Simulation summary

TaF adsorbed on Si-terminated TaSi2(10-12) precovered with 3.9 Cl per nm², 1.53 nm² cell by rev-vdW-DF2 -> shortest Ta–Si bond length between adsorbate and surface 2.51 Å, nearest-neighbour distance from adsorbate Ta to surface Ta 2.98 Å, intra-adsorbate Ta–F bond length 1.90 Å